Calculated properties

Calculations on one N2 molecule in organosilicate glass (SiCOH) with 25% of the bridging O atoms replaced by CH2 (Si32C16O48H32 supercell) (at the bottleneck of one simulation cell, in a ring of 7 Si, 1 C and 6 O atoms, centered 1.53 Å from the nearest atom of the unperturbed glass, shortest contact N–H 2.38 Å) with r2SCAN on r2SCAN+rVV10 geometries (remark: not checked against measurements; the glass is a bond-switching model; the top is approximate, as no saddle converged) yield an activation energy for permeation, from the gas phase to the top of the easiest path through the glass of 1.16 eV and a bottleneck energy of the easiest diffusion path through the glass, relative to the most stable site of 1.23 eV.
Calculations on H2 adsorbed on hydroxylated monoclinic ZrO2(-111), with 4.5 bridging OH per nm², carrying the product of O-H* + RuCp2 → O-Ru(C5H5)* + CpH (surface cell area 1.33 nm²) with r2SCAN+rVV10 (remark: the precursor's own reaction is doubtful) yield a minimum H(molecule)–Zr(surface) distance of 2.83 Å and a Bader charge of the adsorbate of 0.00 e.
With r2SCAN-D4//ωB97X-D3(BJ), we obtain for the homogeneous gas reaction in which MoCl4 and Si2H6 swap ligands to yield MoHCl3 and SiH3SiH2Cl (remark: not checked against measurements) a TS enthalpy relative to isolated reactants (triplet surface, T = 298 K) of 87.7 kJ mol⁻¹.
Calculations on an N atom (bonded to 2 C and Si) of intact adsorbed SiH(NMe2)3 on bare NiAl(110) surface (adsorbed at an areal density of 1.08/nm²) with RPBE ΔSCF on r2SCAN+rVV10 geometries (remark: not checked against measurements; at best metastable, as a reacted form is lower; the hole is probably overscreened in this small cell; a charge-transfer final state, so the main line may lie higher) yield a work-function-corrected N 1s BE shift (adsorbate-free surface Φ added) relative to N coordinated to 2 C and one Si in tris(dimethylamino)silane (TDMAS) vapor of 0.99 eV.
Calculations on C at the Σ3 (112) coherent twin (symmetric tilt about [1-10]) in bcc Mo (interstitially segregated, 2.74 solute atoms per square nanometre) with r²SCAN yield a nearest-neighbor C-Mo distance (shortest) of 2.05 Å, a Bader charge of the C solute of -1.57 e and an expansion normal to the boundary relative to the clean boundary of 0.14 Å.
Calculations on the reaction O-H* + HfCl4 → O-HfCl3* + HCl on amorphous HfO2 with 6.7 OH/nm² (A = 1.19 nm², P = 10 Pa) with transition-state theory on optB88-vdW//r2SCAN+rVV10 (remark: r2SCAN+rVV10 missed its lab check on sticking probabilities; one patch of a glass that a learned potential made) yield an Arrhenius activation energy of the surface reaction starting from the adsorbed state at 250 °C of 0.99 eV, a log10(k/s⁻¹) from the adsorbed state at 250 °C of 2.9, a log10 k_r (reverse reaction, k_r in s⁻¹) at 250 °C of 10.3 and a log10 of the reactive uptake coefficient at 250 °C of 0.0.
With HSE06 ΔSCF on r2SCAN+rVV10 geometries, we obtain for a surface O atom (bonded to H and 2 Al; donating an H bond to O; 2.5 Å below the adsorbate-free surface's top heavy atom) beside intact adsorbed GeCl4 on amorphous Al2O3 with 7.2 OH groups/nm² (adsorbed at an areal density of 0.90/nm²) (remark: its lab check passed, but had no case like this; one small patch, and a learned potential made the glass; the surface is metastable, as it has a lower form; a bond of the surface opens) an E_B(O 1s) (adsorbate-free surface E_vac = 0, calibrated to one experimental line) of 537.63 eV and a XPS chemical shift of O 1s from the substrate component of 1.63 eV.
With r2SCAN ΔSCF on r2SCAN+rVV10 geometries, we obtain for an F atom (in C5HF6O2; bonded to C; one of 6 alike) of reacted hexafluoroacetylacetone (enol) (split into C5HF6O2 (on Ti) and H (on O)) on bare, unpassivated (101) surface of the anatase polymorph of TiO2 (adsorbed at an areal density of 0.86/nm²) (remark: not checked against measurements; other products may be lower) a ΔE_B(F 1s) vs. Hhfac(g) (F bound to C, 1.35 Å from its heavy neighbor) of -1.01 eV, an initial-state part of the F 1s shift (relative to F bonded to C in gaseous Hhfac, 1.35 Å from its heavy neighbour) of -0.02 eV and a final-state (screening) part of the F 1s shift (relative to F bonded to C in gaseous Hhfac, 1.35 Å from its heavy neighbour) of -0.99 eV.
With ωB97X-D3(BJ), we obtain for the gas-phase protolysis Ni(CH2CHCH2)2 + HCl → Ni(CH2CHCH2)Cl + CH3CHCH2 a length of the newly formed Ni–Cl bond in the first product of 2.08 Å, a Mayer bond order (MBO) of the newly formed Ni–Cl bond in the first product of 0.92, a q_Ni (Hirshfeld, product 1) of 0.16 e, a d(H–C) of the new bond in the second product of 1.10 Å and a MBO(H–C) for the new bond in the second product of 0.96.
With HISS, we obtain for interstitial O near the interface of amorphous Al2O3 on amorphous InGa3Zn2O8 (2.9 Å into the amorphous Al2O3 from interface 2, bonded to 4 Al at charge +2, bonded to 3 Al at charge -2) (remark: one site in one model; a metastable level in HSE06; the defect moves or rebonds away from this site; the same calculation in HSE06 missed its lab check) a (+2/+1) charge transition level above the a-InGa3Zn2O8 VBM of 1.66 eV.
Calculations on gaseous AlH3(PH3)⁺ (doublet, cation of: trihydrido(phosphine)aluminium) with ωB97X-D3(BJ) yield a ∠(H–Al–P)_max of 119 degrees.
Calculations on an O atom (bonded to 2 Ga and 2 Zn; 3.41 Å from the defect) at an O vacancy (charge +2; the missing O was bonded to 1 Ga and 2 Zn; nearest metals Zn at 2.5 Å, Zn at 2.5 Å, Ga at 2.9 Å, Ga at 3.1 Å and Ga at 3.4 Å) in non-crystalline Ga-Zn oxide of metal composition Ga:Zn = 1:2 with r²SCAN (remark: such values missed their lab check; a learned potential made the glass; includes a lasting rearrangement of the glass) yield an oxygen-17 quadrupolar coupling C_Q of 4.56 MHz and an asymmetry parameter η of the electric field gradient tensor of 0.27.